We ran vdW-DF-C09 on Sn3SSe2 (P-3m1, trigonal) (remark: without LO-TO splitting) and found that its highest phonon wavenumber at q = 0 (without LO–TO splitting) is 205 1/cm.
We ran PET-MAD-S 1.6 (machine-learned potential) on Y6ScInN8 (C2/m, monoclinic) (+2.4% uniaxial deformation along [001]) and found that its average volume per atom is 14 Å3/atom.
When In2Ga2AsPSb2 (Pm, monoclinic) is calculated with PBE, the average volume per atom is 29 Å3/atom.
When NiCo5Pd2 (P3m1, trigonal) (ε_biax = +1.5% in the (0001) plane) is calculated with LDA, the lattice strain Δd/d0 of the (0001) planes is -1.086 %.